DFT results

crystal	symmetry	method	result
LaY5As6	C2/m	r²SCAN+rVV10	calculated bandgap energy 0.00 eV
Ti2Mn2Ir2GaGe	P-4m2	DFT-r2SCAN	partial DOS of Ge 4p states at EF per eV and Ge atom 0.098
MgZn4Co6O16	Cm	r²SCAN+U	energy above the convex hull 132 meV/atom; density 5.56 g/cc
Yb2In3Ga	P3m1	DFT-r2SCAN	nearest-neighbour In–Ga distance 2.84 angstrom; NN In–In separation 2.86 angstrom; nearest-neighbour Yb–Ga distance 3.09 angstrom; nearest-neighbour Yb–In distance 3.16 angstrom
La4Rh3Pd	Pmm2	DFT-r2SCAN	palladium 4d occupation number per atom 9.2; occupied Pd 4d band centre relative to EF -3.54 eV
Cs5Ce2F12	C2/m	r²SCAN+U	nearest-neighbour Ce–F distance 2.27 angstrom; nearest-neighbour Cs–F distance 2.78 angstrom
CoRhPt2	P4mm	DFT-r2SCAN	ratio of absorption cross-section to particle volume for a small sphere suspended in water at wavelengths of 400 to 700 nm 12 μm²/μm³; ratio of absorption cross-section to particle volume for a small sphere suspended in water at wavelengths of 700 to 1350 nm 2.3 μm²/μm³
Ag2Ga5Al5	C2/m	DFT-r2SCAN	ratio of absorption cross-section to particle volume for a small sphere suspended in water at wavelengths of 400 to 700 nm 5.0 μm²/μm³; ratio of absorption cross-section to particle volume for a small sphere suspended in water at wavelengths of 700 to 1350 nm 1.2 μm²/μm³
CaSc2PaS6	R3	DFT-r2SCAN	average Ca Bader charge 1.55 e; average Sc Bader charge 1.89 e; average Pa Bader charge 2.28 e; average S Bader charge -1.27 e
Lu6WO12	R-3	DFT-r2SCAN	CBM effective mass 6.20 mₑ
RaNpO3	Imma	r²SCAN+U	neptunium 6d occupation number per atom 1.6; centre of gravity of the occupied Np 6d states with respect to the top of the valence band -3.82 eV; neptunium 5f occupation number per atom 3.8; centre of gravity of the occupied Np 5f states with respect to the top of the valence band -0.86 eV; oxygen 2p occupation number per atom 4.9; centre of gravity of the occupied O 2p states with respect to the top of the valence band -2.98 eV
PdCu4Al2	I4/mmm	DFT-r2SCAN	width of the photon-energy range with hyperbolic dispersion 0.00 eV; mean interband ε″ (800–2500 nm) 33